First-principles data

Within WC, Co_{Si} (q = 0) (site 2 of 3) in WCo₂Si₃ in P4̄m2 (24-atom cell) (remark: doubtful: the moment doesn't fit the electron count, so bands are partly filled on this k-mesh) is found to have a total spin moment ms of the cell of 2.341 μ_B and a highest spin magnetic moment among all atomic sites of 1.592 μ_B.

Within HISS, a (110) slab of Ru₄NbY₃ in P4/mmm (6.9 Å film) is found to have an electronic DOS in a window of about ±0.2 eV centered on the Fermi energy of 0.624 states/eV per atom.

Within PBEsol, NiCuF6 in R-3 is found to have a polycrystalline transverse sound velocity of 2.766 km/s and an elastic-constant Debye temperature TD of 408.2 K.

SrPb3Cu2O6 in C2 was studied in MACE-MPA-0 (machine-learned potential) (remark: doubtful: the cell and its end members may not have kept one structure), where its energy of mixing ΔE_mix (reference states: Sr₂CuO₃ and Pb₂CuO₃, both in space group Immm) equals -4.787 meV atom⁻¹.